Computed values

With HISS, we obtain for substitutional Hf on the Y site (site 2 of 2) in monoclinic O₄Y₂Zn [C2/m] (substituted fraction x = 1/8) a calculated widest gap near the Fermi level of 2.831 eV, a calculated gap between filled and empty levels of 1.378 eV, a net spin moment of the cell of 1 μB and a largest spin moment on one atom of 0.055 μB.

With PBEsol, we obtain for the (010) face of orthorhombic Mo₄TaTi [Cmmm] (d_slab = 9.5 Å) a surface energy of 4.2 J/m².

Calculations on rhombohedral AuO₂Sr [R-3m] with r2SCAN yield a volume of 20 Å³ per atom.

With HSE06, we obtain for the (100) face of tetragonal MgN₄Zr₃ [I4/mmm] (d_slab = 4.5 Å) (remark: doubtful: it includes the strain energy of another functional's geometry) a surface energy of 1.5 J/m².

With HSE06, we obtain for the (10-10) face of hexagonal AlAs₃In₂ [P6₃mc] (d_slab = 10.9 Å) a calculated smallest direct gap of 1.422 eV.

With PBEsol, we obtain for HfZr5GaBi2 [Amm2] a density of states within about 0.4 eV of the Fermi level of 0.470 states/eV per atom, a shear modulus (Hill average) of 55.82 GPa, a Young's modulus (Hill average) of 143.9 GPa, a highest zone-centre vibration of the computed cell of 270.6 cm⁻¹, an energy of mixing from Hf6GaBi2 and Zr6GaBi2 in the P-62m structure of -14.38 meV/atom and a Poisson's ratio (Hill average) of 0.288.

Calculations on neutral I on the Li site in rhombohedral ILiNi₂O₆ [R3] (relative to the pure elements, supercell of 40 atoms) with r2SCAN (remark: doubtful: it includes the strain energy of another functional's geometry) yield a formation energy of 8.5 eV.

With PBEsol, we obtain for tetragonal InNi₆Ta [P4/mmm] (remark: doubtful: the average over energy may be far from the value at the Fermi level itself, and can even change the other way) a density of states within about 0.4 eV of the Fermi level of 0.450 states/eV per atom.

Calculations on orthorhombic GaMg₂MnN₄ [Pmn2₁] with WC yield a magnetic moment of 0.2 μB per atom.

With PBEsol, we obtain for the (100) surface of Rh3CuGa4 [I4/mmm] (6.0 Å film) a surface energy of 1.5 J/m².

Calculations on a two-dimensional structure of Br₂S₂Zr with BEEF-vdW yield an ionization energy of 6.5 eV.

Calculations on tetragonal Ga₂MoTi₂ [P4/mbm] with HSE06 yield a density of states within about 0.2 eV of the Fermi level of 0.478 states/eV per atom.

Calculations on the (10-10) face of trigonal CoRh [P-3m1] (d_slab = 9.0 Å) with HSE06 (remark: doubtful: it includes the strain energy of another functional's geometry) yield a surface energy of 2.2 J/m².

With HSE06, we obtain for Fe substituting for Co (site 1 of 2) in Co3B2O6 [Pnnm] (1 in 12) (remark: not the ground state) a lattice constant a of 4.529 Å, a lattice constant b of 5.498 Å, a lattice constant c of 8.432 Å, a mean distance from the doped site to its 6 nearest neighbours of 2.137 Å and a change in volume per atom of 0.437 %.

With rev-vdW-DF2, we obtain for a neutral vacant Hf site (next to 5 Ge, 5 Hf and 5 Ti) in orthorhombic Ge₆Hf₅Ti₅ [Amm2] (32-atom supercell) a density of states within about 0.4 eV of the Fermi level of 0.621 states/eV per atom.

Calculations on substitutional Sn on the Sb site in hexagonal Ca₆NiSb₂ [P-62m] (substituted fraction x = 1/12) with r2SCAN+SOC (remark: doubtful: it includes the strain energy of another functional's geometry) yield a substitution energy of 1.2 eV.